Computed values

Calculations on tetragonal Hf2GeAs3 (P-4m2) with BEEF-vdW yield a volume of 19.0 Å³/atom. Calculations on Sn3Se2 (I4/mmm) with LAK yield a density of states within about 0.2 eV of the Fermi level of 0.314 states/eV per atom. Calculations on orthorhombic HZO (HfZrO4) (Pmn21) (-1.5% uniaxial deformation along [100]) with PET-OMAD-S (machine-learned potential) yield an energy relative to the unstrained cell of 1.918 meV/atom and a uniaxial stress, positive in tension of -4.241 GPa. With r²SCAN, we obtain for tetragonal SrAuSn (P4/nmm) a density of states within about 0.2 eV of the Fermi level of 0.549 states/eV per atom, a Drude plasma energy (mean over directions) of 4.075 eV, a Drude plasma energy (in the basal plane) of 4.829 eV, a Drude plasma energy (along c) of 1.784 eV, a resistivity times mean free path, ρλ (mean over directions) of 18.01 10⁻¹⁶ Ω m² and a resistivity times mean free path, ρλ (in the basal plane) of 12.87 10⁻¹⁶ Ω m². With r²SCAN, we obtain for orthorhombic InAl5PAs5 (Pmm2) (P = 4 GPa) a calculated smallest direct gap of 1.641 eV. With SevenNet-0 (machine-learned potential), we obtain for trigonal RbLaPbF6 (P3) a bulk modulus of 49 GPa. With MACE-MPA-0+D3(BJ) (machine-learned potential), we obtain for orthorhombic Au2SiS3 (Cmc21) (remark: doubtful: it relaxed to a cell whose proportions differ from the given one's by over 8%) a formation energy of -0.36 eV/atom. With GGA-PBEsol, we obtain for CsRbAu2Cl2F4 (Cm) a bulk modulus of 10 GPa.